GGA-PBEsol run on orthorhombic Sn₃Ge₂Si₃ (space group Pmm2, no. 25), neutral Si on the Sn site (Si_Sn) (site 2 of 3), pure-element reservoirs, 32-atom supercell finished: formation energy = -0.04 eV
PET-OMat-S (machine-learned potential) run on monoclinic TaSi₂C₃ (space group Cm, no. 8), neutral Ta monovacancy (V_Ta) (site 1 of 2), pure-element reservoirs, 36-atom supercell finished: formation energy = 1.93 eV
DFT-LDA run on monoclinic HfTi₄C₂N₃ (space group C2/m, no. 12), neutral N monovacancy (V_N) (next to 2 Hf and 4 Ti), pure-element reservoirs, 30-atom supercell (remark: doubtful: it includes the strain energy of another functional's geometry) finished: formation energy = 3.47 eV
r²SCAN run on orthorhombic intermetallic NbCoAl (space group Amm2, no. 38), neutral Co on the Nb site (Co_Nb) (next to 5 Al, 7 Co and 4 Nb), pure-element reservoirs, 36-atom supercell (remark: doubtful) finished: formation energy = 0.48 eV
GGA-PBEsol run on monoclinic intermetallic Mg₅ZnIn₂ (space group C2/m, no. 12), neutral In on the Mg site (In_Mg) (next to 4 In, 6 Mg and 2 Zn), pure-element reservoirs, 32-atom supercell finished: formation energy = 0.00 eV
r2SCAN+rVV10 run on Ti6CoGa2 (space group P-62m), neutral H interstitial, 27-atom cell, from the pure elements finished: formation energy = -0.73 eV
PET-OMat-S+D3(BJ) (machine-learned potential) run on AsNbO4 (space group P-1), neutral Cu interstitial, 36-atom cell, from the pure elements finished: formation energy = 1.08 eV
GGA-PBEsol run on TaVO5 (space group Pmc21), neutral Ta vacancy, 28-atom cell, from the pure elements finished: formation energy = 16.78 eV
PET-OMAD-S (machine-learned potential) run on monoclinic titanium tantalum vanadium silicide (TiTa₂VSi₈) (space group C2, no. 5), neutral interstitial H atom (Hᵢ), pure-element reservoirs, 36-atom supercell finished: formation energy = 1.10 eV
DFT-LDA run on tetragonal intermetallic Mg₉AgIn₂ (space group P4/mmm, no. 123), neutral Ag monovacancy (V_Ag), pure-element reservoirs, 48-atom supercell (remark: doubtful: it includes the strain energy of another functional's geometry) finished: formation energy = 1.16 eV
GGA-PBEsol run on tetragonal iron platinum palladium phosphide (FePt₄PdP) (space group P4/mmm, no. 123), neutral Pt on the Pd site (Pt_Pd), pure-element reservoirs, 28-atom supercell (remark: not the ground state) finished: formation energy = 0.03 eV
GGA-PBEsol run on cubic iridium rhodium copper silicide (IrRhCuSi) (space group F-43m, no. 216), neutral Cu monovacancy (V_Cu), pure-element reservoirs, 32-atom supercell finished: formation energy = 0.11 eV
GGA-PBEsol run on tetragonal intermetallic Ti₅InGa₂ (space group I4/mcm, no. 140), neutral In on the Ti site (In_Ti) (14-fold site), pure-element reservoirs, 32-atom supercell finished: formation energy = 0.47 eV
HSE run on Au3Sb2 (space group P21/c), neutral Sb vacancy, 30-atom cell, Sb-rich (remark: doubtful: it includes the strain energy of another functional's geometry) finished: formation energy = 1.04 eV
r²SCAN run on In3Ga3As4Sb2 (space group Pmm2), neutral Sb-on-Ga antisite (site 1 of 3), 24-atom cell, from the pure elements finished: formation energy = 2.06 eV
r²SCAN run on Sc2Te3 (space group C2/m), neutral Te vacancy (site 2 of 2), 30-atom cell, Te-rich finished: formation energy = 3.49 eV